Task: estimate the r2SCAN+rVV10 result for a 5-atom indium cluster supported on monolayer PtSe2 in the 1T phase (energetically preferred 3D or upright adsorption geometry).
Answer: shortest In-In distance within the cluster 2.93 Å, shortest distance to a surface Se atom 2.83 Å, net Bader charge on the cluster 1.38 e, net Hirshfeld spin moment on the cluster 0.3 μB and adhesion energy against the free cluster frozen in this shape (positive if bound) 3.44 eV